{"compound": "(0001) face of beta-Si3N4 carrying 6.0 OH sites and 6.0 NH sites per nm²", "system": "band of the rock of CH3 bonded to N (mixed with the antisymmetric deformation of CH3 bonded to N; the highest in wavenumber of 3 such; 3 modes per cell) at the reacting site after the step O-H* + Hf(NMe2)4 → O-Hf(NMe2)3* + HNMe2, simulation cell of 1.5 nm²", "method": "rev-vdW-DF2", "remark": "such values missed their lab check in r2SCAN+rVV10; the product may have lower forms", "intensity-weighted band centre (harmonic) [1/cm]": 1245}
{"compound": "SiO2(101) (α-cristobalite, 4.9 single silanols/nm²)", "system": "band of the Si-O stretch of OH bonded to Si (mixed with the bend of OH bonded to Si; motion of the slab's own bonds; the lower in wavenumber of 2 such; 2 modes per cell) at the reacting site after the step La-O-H* + HfCl4 → La-O-HfCl3* + HCl (earlier: LaCp3 binds at O-H and loses Cp as CpH, then H2O replaces the grafted group's Cp with OH, releasing CpH (twice)), simulation cell of 1.6 nm²", "method": "rev-vdW-DF2", "remark": "such values missed their lab check in r2SCAN+rVV10; the product may have lower forms", "intensity-weighted band centre (harmonic) [1/cm]": 883}
{"compound": "H-terminated Si(111) (apart from the reaction site)", "system": "band of the antisymmetric Si-H stretch of SiH3 bonded to Si (4 modes per cell) at the reacting site after the step Si2H6(g) → SiH3* + SiH3* (at two neighbouring top atoms (bare Si and bare Si)), simulation cell of 1.2 nm²", "method": "GGA-PBEsol", "remark": "the product may have lower forms", "intensity-weighted band centre (harmonic) [1/cm]": 2144}
{"compound": "surface-hydroxylated α-Al2O3(0001) with bridge-bonded OH at an areal density of 15.3 nm⁻²", "system": "band of the scissor of CH2 bonded to C and Si (one mode per cell) at the reacting site after the step O-H* + Si(nPr)Cl3 → O-Si(nPr)Cl2* + HCl, simulation cell of 1.4 nm²", "method": "r2SCAN+rVV10", "remark": "such values missed their lab check in r2SCAN+rVV10; the product may have lower forms", "harmonic normal-mode frequency [1/cm]": 1439, "ω_harm (D in place of H) [1/cm]": 1054}